Simulation summary

- Ca6ZrO8 (space group Fm-3m), at 300 K: r2SCAN cubic force at classical thermal amplitudes (% of harmonic) 15, percentage share of four-phonon interactions in the scattering of heat-conducting phonons 4, percentage of lattice thermal conductivity from wave-like tunnelling 6
- MoSeTe3W (space group P-6m2, no. 187), for T = 600 K: r2SCAN+rVV10 cubic force at classical thermal amplitudes (% of harmonic) 19, percentage share of four-phonon interactions in the scattering of heat-conducting phonons 5, percentage of lattice thermal conductivity from wave-like tunnelling 1